DFT results

Q: What does PBEsol+U+D3(BJ) give for LiCuHfBr6 (R3)?
A: The hole eff. mass (directional harmonic avg.) is 1.009 mₑ.

Task: estimate the r2SCAN result for BaSn₂O₃ (barium tin oxide) (C2/c, #15).
Answer: theoretical smallest valence-to-conduction band gap at the same k-point 1.865 eV

Task: estimate the PBEsol+U result for Ag₂CrO₂ (silver chromium oxide) (P3̄m1, #164).
Answer: DOS near E_F (about ±0.2 eV) 0.278 states/eV per atom, spin polarization near E_F 77.11 % and maximum atom-resolved spin moment 2.822 Bohr magnetons

Task: estimate the r2SCAN result for HfSnO₄ (hafnium tin oxide) (C2/c, #15) (biaxial ε_∥ = +0.75%, (100) plane).
Answer: maximum first-shell O–neighbour separation r_max 2.219 Å and strain along the (100) plane normal -0.413 %

Task: estimate the HSE06 result for HfPt₂Ga intermetallic (P6₃/mmc, #194) (+1.5% biaxial strain parallel to (112̄0), zero out-of-plane strain).
Answer: theoretical energy gap 0.00 eV

Q: What does MS-PBEl give for Ga2Al2N3P (Cmm2) (remark: doubtful: it includes the strain energy of another functional's geometry)?
A: The formation energy from the elements is -0.56 eV/atom.

Q: What does PBEsol give for SnSi2Ge3N8 (Pm)?
A: The total (electronic + ionic) dielectric constant is 11.6.

Task: estimate the r2SCAN result for LiLaOS (P4/nmm, #129) (remark: doubtful: two programs disagree under PBEsol).
Answer: lattice thermal conductivity κ_L along c at 300 K 3.190 W/m·K